Within r2SCAN+rVV10, cubic ZnS (110) grown on Si3Ge (112) [diamond structure (110)], fit 4 is found to have a work of separation per unit interface area of 1.36 J m-2, a d_min across the interface of 2.16 Å and a potential step due to the interface dipole of -0.42 eV.

SrSn2As2 (0001) grown on Zr3GeO8 (001) was studied in r2SCAN+rVV10 (remark: this method failed a lab check: work of separation), where its work of separation per unit area equals 0.40 J m-2.

Within r2SCAN+rVV10, CuAl (10-1) grown on In4Sn3O12 (001) (remark: this method failed a lab check: work of separation) is found to have a work of separation per unit area of 2.73 J m-2.

Within r2SCAN+rVV10, SiC (110) (F-43m) grown on CdZnTe2 (112) [zincblende (110)] is found to have a work of separation per unit area of 1.19 J m-2, a minimum atom–atom distance between film and substrate of 2.04 Å and an interfacial dipole shift of 0.45 eV.

Within r2SCAN+rVV10, YPt2 (100) grown on PtSi (011) is found to have a work of separation per unit area of 3.23 J m-2, a minimum atom–atom distance between film and substrate of 2.33 Å and a contact potential difference Φ(film) − Φ(substrate) of -1.15 eV.

Ta3AlC2 (0001) grown on Na2Se (111) was studied in r2SCAN+rVV10 (remark: this method failed a lab check: work of separation), where its work of separation per unit area equals 0.92 J m-2.

HfSiS (001) grown on TiAl3 (001) was studied in r2SCAN+rVV10, where its work of separation per unit area equals 1.62 J m-2, its minimum atom–atom distance between film and substrate equals 2.33 Å and its contact potential difference Φ(film) − Φ(substrate) equals 0.34 eV.

P4/nmm SrHCl(001) on R3m MoS2(0001) was studied in r2SCAN+rVV10, where its work of separation per unit area equals 0.24 J m-2, its minimum atom–atom distance between film and substrate equals 3.44 Å and its interfacial dipole shift equals -0.07 eV.

Th3N4 (0001) grown on BaCu2O2 (112) was studied in r2SCAN+rVV10, where its work of separation per unit area equals 1.57 J m-2, its minimum atom–atom distance between film and substrate equals 1.86 Å and its interfacial dipole shift equals 0.01 eV.

Within r2SCAN+rVV10, Sn (101) grown on Dy2O3 (110) (remark: this method failed a lab check: work of separation) is found to have a work of separation per unit area of 0.91 J m-2.

AlInP2 (100) [zincblende (110)] grown on Sb2Te2Se (0001) was studied in r2SCAN+rVV10, where its work of separation per unit area equals 0.26 J m-2, its minimum atom–atom distance between film and substrate equals 3.21 Å and its interfacial dipole shift equals 0.35 eV.

Within r2SCAN+rVV10, I4/mmm HfH2(101) on Pbca ZnSb(010) (remark: this method failed a lab check: work of separation) is found to have a work of separation per unit area of 1.24 J m-2.

YZn (110) grown on BaCu2S2 (001) was studied in r2SCAN+rVV10 (remark: this method failed a lab check: work of separation), where its work of separation per unit area equals 2.71 J m-2.

AuSn (10-10) grown on PdHg (110) was studied in r2SCAN+rVV10, where its work of separation per unit area equals 1.50 J m-2, its minimum atom–atom distance between film and substrate equals 2.55 Å and its contact potential difference Φ(film) − Φ(substrate) equals -0.11 eV.

Within r2SCAN+rVV10, V (100) grown on BaNb4O6 (001) is found to have a work of separation per unit area of 3.84 J m-2, a minimum atom–atom distance between film and substrate of 1.95 Å and a contact potential difference Φ(film) − Φ(substrate) of 0.73 eV.

Bi(0001) on MoB2(10−14) (rhombohedral MoB2 structure) was studied in r2SCAN+rVV10, where its interface separation energy equals 1.13 J m-2, its W_adh (upper limit 2 × metal surface energy) equals 0.62 J m-2, its Young's contact angle equals 0 ° and its interface distance d_int equals 2.31 Å.